Calculated properties

* C8H4N2Se2 [P21/c], at 1 GPa: rVV10 average volume per atom 11.6 Å3/atom
* Fr3NaBrCl3 [Amm2]: r²SCAN calculated direct band gap 4.330 eV
* C32H22Br2O2 [P-1], under 2 GPa: HSE06+D3(BJ) (remark: doubtful) CBM effective mass 3.30 m_e
* Sr2CaB6O12 [R-3]: r²SCAN enthalpy of formation -2.93 eV atom⁻¹
* Ta2O5 [Pbam], +2% [100] uniaxial strain: PET-OMAD-S+D3(BJ) (machine-learned potential) (remark: doubtful: it relaxed to a cell whose proportions differ from the given one's by over 8%) energy relative to the unstrained structure 0.532 meV/atom, axial stress under uniaxial loading (tensile positive) 0.626 GPa
* NbO [P-6m2]: HSE electronic DOS in a window of about ±0.2 eV centered on the Fermi energy 0.356 states/eV per atom, Fermi-surface average of v_F 8.275 10⁵ m/s
* Ca2MoO5 [C2], -2.25% equibiaxial strain in (001): r²SCAN energy relative to the unstrained structure 6.306 meV/atom, direction-averaged in-plane stress σ_ip (positive for tension) -2.731 GPa
* In3Al2P5 [R3m]: PET-OMat-S (machine-learned potential) (remark: without LO-TO splitting) highest-frequency Γ mode without LO–TO splitting 442 1/cm